Calculated properties

- Li3S3Sm (R-3): r²SCAN ΔH_f -1.82 eV per atom
- AgBaPrSSe2 (Cmcm): r2SCAN+rVV10 n-type DOS effective mass 0.65 m₀, effective density of states for electrons at T = 300 K 1.3e+19 per cm³, energy distance from the lowest conduction band to the next 0.34 eV, effective hole mass 0.75 m₀, DOS effective mass m*_DOS (holes) 0.84 m₀, effective density of states in the valence band at 300 K 1.9e+19 per cm³
- CaK2PaSe4 (P2/m): r2SCAN+rVV10 first-neighbor distance r(Pa–Se) 2.84 angstrom, first-neighbor distance r(Ca–Se) 2.97 angstrom, first-neighbor distance r(K–Se) 3.24 angstrom
- Ho2Ni2In (Cmmm): r²SCAN spectral reflectance R(λ) at 450 nm 49 %, spectral reflectance R(λ) at 550 nm 52 %, spectral reflectance R(λ) at 633 nm 59 %, spectral reflectance R(λ) at 650 nm 59 %